{"compound": "Zr₄HF₃", "space_group": "I-42m, #121", "method": "PBEsol", "formation energy per atom [eV atom⁻¹]": -1.62}
{"compound": "BaLa₃Mg₁₀Si₆", "space_group": "I4mm, #107", "method": "MACE-MPA-0 (machine-learned potential)", "formation energy per atom [eV atom⁻¹]": -0.32}
{"compound": "Cd2SnPbP4", "space_group": "I-4", "method": "LAK", "formation energy per atom [eV atom⁻¹]": -0.11}
{"compound": "Mg₃Au₂In₃Ge", "space_group": "Cm, #8", "method": "HSE06", "formation energy per atom [eV atom⁻¹]": -0.24}
{"compound": "PbZnO₂", "space_group": "P4mm, #99", "method": "LDA", "remark": "doubtful: it includes the strain energy of another functional's geometry", "formation energy per atom [eV atom⁻¹]": -1.28}
{"compound": "Ru₃Rh₂Co₇", "space_group": "P3m1, #156", "method": "r2SCAN", "remark": "doubtful", "formation energy per atom [eV atom⁻¹]": 0.10}
{"compound": "ordered Hf₀.₅Ti₂.₅VN₂", "space_group": "Pm, #6", "method": "PET-MAD-S 1.6 (machine-learned potential)", "formation energy per atom [eV atom⁻¹]": -1.36}
{"compound": "ZrSnS2Te2", "space_group": "Pm", "method": "LDA", "remark": "doubtful: it includes the strain energy of another functional's geometry", "formation energy per atom [eV atom⁻¹]": -0.74}
{"compound": "Ba₆GaBi₂", "space_group": "P-62m, #189", "method": "LDA", "remark": "doubtful: it includes the strain energy of another functional's geometry", "formation energy per atom [eV atom⁻¹]": -0.70}
{"compound": "ordered Sr₂Al₂.₅Ga₀.₅", "space_group": "Amm2, #38", "method": "BLYP", "remark": "doubtful: it includes the strain energy of another functional's geometry", "formation energy per atom [eV atom⁻¹]": -0.47}
{"compound": "Cu₃In", "space_group": "P6₃/mmc, #194", "method": "PBEsol+D3(BJ)", "remark": "doubtful: it includes the strain energy of another functional's geometry", "formation energy per atom [eV atom⁻¹]": -0.02}
{"compound": "W2Si3Ge", "space_group": "Amm2", "method": "MACE-MPA-0 (machine-learned potential)", "formation energy per atom [eV atom⁻¹]": -0.24}
{"compound": "Mg₂HgHf₃Ti₃Ag₃", "space_group": "Cmm2, #35", "method": "PBEsol", "formation energy per atom [eV atom⁻¹]": -0.11}
{"compound": "ordered Hf₀.₆₂₅Zr₀.₃₇₅N", "space_group": "P2/m, #10", "method": "r2SCAN", "formation energy per atom [eV atom⁻¹]": -2.00}
{"compound": "CaCuBi", "space_group": "F-43m, #216", "method": "HSE06", "remark": "doubtful: it includes the strain energy of another functional's geometry", "formation energy per atom [eV atom⁻¹]": -0.58}
{"compound": "ZrCuAl", "space_group": "P-62m, #189", "method": "r2SCAN", "formation energy per atom [eV atom⁻¹]": -0.48}
{"compound": "Cs2LiAgBr2Cl2", "space_group": "Pmm2", "method": "HSE06", "formation energy per atom [eV atom⁻¹]": -1.61}
{"compound": "Ca₂SF₂", "space_group": "P-3m1, #164", "method": "LDA", "remark": "doubtful: it includes the strain energy of another functional's geometry", "formation energy per atom [eV atom⁻¹]": -3.41}
{"compound": "PdNiIn₂Bi", "space_group": "P3m1, #156", "method": "MACE-MPA-0 (machine-learned potential)", "formation energy per atom [eV atom⁻¹]": -0.19}
{"compound": "Ca₂Pt₂Ge", "space_group": "Fdd2, #43", "method": "r2SCAN", "formation energy per atom [eV atom⁻¹]": -1.02}
{"compound": "Mg₅Zn₇Ge₆O₂₄", "space_group": "P1, #1", "method": "r2SCAN+D3(BJ)-ATM", "remark": "doubtful: it includes the strain energy of another functional's geometry", "formation energy per atom [eV atom⁻¹]": -2.08}
{"compound": "Ru₃Ga₂Al", "space_group": "Cmmm, #65", "method": "r2SCAN", "formation energy per atom [eV atom⁻¹]": -0.46}
{"compound": "Ga₂GeBi", "space_group": "I-42d, #122", "method": "HSE06", "remark": "doubtful: it includes the strain energy of another functional's geometry", "formation energy per atom [eV atom⁻¹]": 0.08}
{"compound": "PrMn₂Ge₂", "space_group": "I4/mmm, #139", "method": "mBEEF", "remark": "doubtful: it includes the strain energy of another functional's geometry", "formation energy per atom [eV atom⁻¹]": -0.41}
{"compound": "ordered MnCo₄Al₀.₅In₂.₅", "space_group": "P2/m, #10", "method": "PBEsol", "formation energy per atom [eV atom⁻¹]": 0.03}
{"compound": "Rb3K2LiBi2", "space_group": "R-3m", "method": "mBEEF", "formation energy per atom [eV atom⁻¹]": -0.43}
{"compound": "ordered Ga₆Te₂.₅Se₀.₅S₂", "space_group": "P2/m, #10", "method": "vdW-DF2", "remark": "doubtful: it includes the strain energy of another functional's geometry", "formation energy per atom [eV atom⁻¹]": -0.16}
{"compound": "Pd4CuNiIn6", "space_group": "I4/mmm", "method": "PBEsol", "formation energy per atom [eV atom⁻¹]": -0.36}
{"compound": "Cu₃In₂GaSe₆", "space_group": "C2, #5", "method": "HSE06", "remark": "doubtful: it includes the strain energy of another functional's geometry", "formation energy per atom [eV atom⁻¹]": -0.61}
{"compound": "MgYPd", "space_group": "Pnma, #62", "method": "HSE06", "remark": "doubtful: it includes the strain energy of another functional's geometry", "formation energy per atom [eV atom⁻¹]": -0.79}
{"compound": "Y₄SnTe₄", "space_group": "C2/m, #12", "method": "PET-OMat-S (machine-learned potential)", "formation energy per atom [eV atom⁻¹]": -1.30}
{"compound": "SrCa3AgPd3", "space_group": "Pmm2", "method": "SOGGA", "remark": "doubtful: it includes the strain energy of another functional's geometry", "formation energy per atom [eV atom⁻¹]": -0.42}